Calculated properties

GaInN₅Sc₃ [#160], neutral v(Sc) (site 2 of 3), 40-atom cell, from the pure elements
functional: PBEsol
formation energy: 9.7 eV

Heusler CuNi₂Sb (110) surface, 10.4 Å film
functional: PBEsol
WF: 4.7 eV

MnRu₂Ta₃ (110) surface [#123], 8.6 Å film
functional: r²SCAN-L
remark: doubtful: it includes the strain energy of another functional's geometry
surface energy σ: 2.4 J m-2

AsBeCs₄P [#160]
functional: MS2
enthalpy of mixing ΔH_mix from the R3̄m end members Cs₄BeP₂ and Cs₄BeAs₂: 0.299 meV atom⁻¹

Au₄CaPd₂ [#139], Zn(Au), 1 in 16
functional: HSE06
substitution energy: -0.5 eV

NbWS3Te [Pm]
functional: r²SCAN+D3(BJ)
a: 5.789 Å
unit cell dimension b: 3.348 Å
c lattice constant: 6.611 Å

MgRh₄Sr [#216]
functional: PBEsol
formation energy from the elements: -0.2 eV per atom

LaRhScSi₂ [#119], neutral Rh(Sc), 25-atom cell, from the pure elements
functional: vdW-DF-cx
remark: doubtful: it includes the strain energy of another functional's geometry
formation energy: -0.2 eV

Pd₂SnY (101̄0) surface [#194], 11.8 Å film
functional: r²SCAN
surface energy σ: 1.5 J m-2

Cd₂ORb₂Se₂ (010) surface [#12], 4.3 Å film
functional: HISS
E_vac − E_CBM: 1.2 eV

AsIn₄P₃, slab model of the (112̄0) surface, about 10 Å thick ({110} on the underlying cubic axes), with Sb for the outermost As
functional: HSEsol
computed electronic band gap: 1.4 eV

PdBi2MnO6 [R3]
functional: PBEsol
remark: not the ground state; doubtful: the moment doesn't fit the electron count, so bands are partly filled on this k-mesh
highest spin magnetic moment among all atomic sites: 2.192 μ_B